DFT results

1. Mg5ZnS6 (space group No. 12), +1% [100] uniaxial strain: r2SCAN directionally averaged hole effective mass (harmonic mean) 0.742 m₀, total energy per atom referenced to zero strain 0.828 meV per atom, stress along the uniaxial loading direction (positive for tension) 1.465 GPa